DFT results

Formula	Symmetry	System	Method	Remark	Result
clean NiO(100)	-	etch step *Ni + *OH + HCl(g) → *Ni-Cl + H2O(g) (HCl turning OH into H2O; once the site has reacted with 1 HCl), 1.38 nm² surface cell	ωB97M-V//r2SCAN+rVV10	not checked against measurements; no Hubbard U	adsorption energy of the unreacted molecule (negative = exothermic) -0.56 eV; ΔE$_r$ from isolated reactants to desorbed products 0.18 eV; reaction energy from the separated reactants to the adsorbed products, before desorption 0.29 eV; desorption energy of the volatile product -0.11 eV
the aqueous conversion of [Cu(C6H5O7)(H2O)]²⁻ (roughly tetrahedral, singlet, ligand bound by 1 alcohol OH and 2 carboxyl O, protonated at coordinated alcohol O) to [Cu(C6H5O7)(H2O)]²⁻ (T-shaped, singlet, ligand bound by 1 alcohol OH and 1 carboxyl O, protonated at coordinated alcohol O)	-	ligand, in any protonation state: citrate	LC-ωPBE-D3(BJ)/SMD//B3LYP-D4 with no outer waters	not checked against measurements	ΔG° at 25 °C 8.2 kJ/mol
gaseous PO(OMe)2	-	name: dimethoxooxophosphorus	ωB97X-D3(BJ)	-	net Hirshfeld charge on the P atom 0.44 e; net Hirshfeld charge on the single-atom oxygen ligand of the central phosphorus -0.38 e; net Hirshfeld charge per methoxo group -0.03 e; P Hirshfeld spin population 0.56; Hirshfeld spin population ρ$_{spin}$ of the single-atom O substituent on the central P 0.20; spin population per OMe ligand (Hirshfeld) 0.12
H at the Σ9 (221)[1-10] symmetric tilt grain boundary in fcc Rh	-	1.15 solute atoms per nm²	RPBE	the same calculation in r2SCAN missed its lab check	impurity segregation energy at its preferred segregation site, relative to its preferred site in bulk rhodium (negative if bound) -0.27 eV
Si2CN4	Aea2	Cl on N's site, on the 8b site with 1 C neighbours at a mean 1.21 Å	HSE06	-	Cl–C nearest-neighbour bond length for charge +2 1.57 angstrom; chlorine displacement from the lattice site in the +2 charge state 1.65 angstrom; Cl–Si nearest-neighbour bond length for charge 0 2.04 angstrom; chlorine displacement from the lattice site in the 0 charge state 0.67 angstrom
HBr adsorbed on the fluorinated α-Al$_2$O$_3$(0001) surface with a bridging F density of 15.3 nm⁻²	-	molecular adsorption, coverage 0.73 nm⁻²	r2SCAN+rVV10	-	surface deformation energy 0.00 eV; E(adsorbate in adsorbed geometry) − E(relaxed free adsorbate) 0.00 eV; ΔE$_{int}$ of the deformed adsorbate and slab -0.16 eV; nonlocal dispersion contribution to the adsorption energy -0.10 eV; ΔZPVE upon adsorption 0.02 eV; maximum adsorbate vibrational wavenumber (harmonic approximation) 2634 cm^-1
NH$_2$/NH-terminated a-Si$_3$N$_4$ (4.3 NH$_2$ nm⁻², 4.3 NH nm⁻²)	-	surface N atom (bonded to 3 Si; 3.7 Å below the adsorbate-free surface's top heavy atom) beside intact adsorbed Ti(NMe2)4, surface coverage 0.86 nm⁻²	HSE06 ΔSCF on r2SCAN+rVV10 geometries	its lab check passed, but had no case like this; one small patch, and a learned potential made the glass; the surface is metastable, as it has a lower form; partly dissociated, with a bond stretched by over 18%; a bond of the surface opens	BE(N 1s) relative to E$_{vac}$ of the surface prior to adsorption (single-line experimental calibration) 401.28 eV; E$_B$(N 1s) − E$_B$(substrate N 1s) 0.21 eV
bare Si(100), with buckled dimers (p(2×2))	-	C atom (in CHO2; bonded to H and 2 O) of reacted HCOOH (split into CHO2 (on Si) and H (on Si)), coverage 0.85 per nm²	PBEsol ΔSCF on r2SCAN+rVV10 geometries	not checked against measurements; other products may be lower; less sure, as electrons probably drifted into a level that the hole pulls down	ΔE$_b$(C 1s) relative to the C site with bonds to H and 2 O in an isolated HCOOH molecule -2.84 eV